r²SCAN predicts that Pt2AlCrO8 [Immm] has a distance between the nearest aluminum and oxygen atoms of 1.89 Å, a distance between the nearest chromium and oxygen atoms of 1.89 Å and a distance between the nearest platinum and oxygen atoms of 1.97 Å.

r²SCAN+rVV10 gives Al1 Cr1 S3 [Cmc21] a distance between the nearest aluminum and sulfur atoms of 2.21 Å and a distance between the nearest chromium and sulfur atoms of 2.39 Å.

r²SCAN predicts that Ca2 O3 Zn1 [Cmc21] has a distance between the nearest zinc and oxygen atoms of 1.94 Å and a distance between the nearest calcium and oxygen atoms of 2.20 Å.

r²SCAN+rVV10 gives F8 O2 V2 Zn1 [P-1] a distance between the nearest vanadium and oxygen atoms of 1.55 Å, a distance between the nearest vanadium and fluorine atoms of 1.80 Å and a distance between the nearest zinc and fluorine atoms of 2.00 Å.

r²SCAN gives Ba3 Cl2 O5 Tm2 [I4/mmm] a distance between the nearest thulium and oxygen atoms of 2.08 Å, a distance between the nearest barium and oxygen atoms of 2.73 Å and a distance between the nearest thulium and chlorine atoms of 2.98 Å.

r²SCAN predicts that Ag2Mo3Te3O16 [C2] has a distance between the nearest molybdenum and oxygen atoms of 1.71 Å, a distance between the nearest tellurium and oxygen atoms of 1.86 Å and a distance between the nearest silver and oxygen atoms of 2.27 Å.

r²SCAN predicts that double perovskite LiLa2SbO6 has a distance between the nearest antimony and oxygen atoms of 1.98 Å, a distance between the nearest lithium and oxygen atoms of 2.14 Å and a distance between the nearest lanthanum and oxygen atoms of 2.41 Å.

r²SCAN+U predicts that FeVO4·H2O [P-1] has a distance between the nearest oxygen and hydrogen atoms of 0.97 Å, a distance between the nearest vanadium and oxygen atoms of 1.67 Å and a distance between the nearest iron and oxygen atoms of 1.95 Å.

r²SCAN gives Hf1 Mg2 O4 [C2/m] a distance between the nearest magnesium and oxygen atoms of 1.96 Å and a distance between the nearest hafnium and oxygen atoms of 2.06 Å.

r²SCAN+rVV10 gives Ag1 In1 S1 Se1 [I212121] a distance between the nearest indium and sulfur atoms of 2.49 Å, a distance between the nearest silver and sulfur atoms of 2.52 Å and a distance between the nearest indium and selenium atoms of 2.58 Å.

r²SCAN gives La1 O3 Y1 [Imma] a distance between the nearest yttrium and oxygen atoms of 2.23 Å and a distance between the nearest lanthanum and oxygen atoms of 2.32 Å.

r²SCAN+U+rVV10 predicts that NH4Co(HCO2)Cl2 [C2/c] has a distance between the nearest nitrogen and hydrogen atoms of 1.02 Å, a distance between the nearest hydrogen and carbon atoms of 1.10 Å, a distance between the nearest carbon and oxygen atoms of 1.26 Å, a distance between the nearest cobalt and oxygen atoms of 2.08 Å and a distance between the nearest hydrogen and chlorine atoms of 2.42 Å.